Simulation summary

[HSE06 on r2SCAN geometries] amorphous In-Ga oxide (In:Ga = 1:1), O atom (bonded to 2 In and 1 Ga; 2.60 Å from the defect) at an O vacancy (charge 0; the missing O was bonded to 3 Ga; nearest metals Ga at 1.4 Å, Ga at 1.9 Å, Ga at 2.3 Å, In at 3.4 Å and Ga at 3.7 Å) (remark: such values missed their lab check; a learned potential made the glass; the sign means little, as η is near 1): ¹⁷O quadrupolar coupling constant C_Q = 4.95 MHz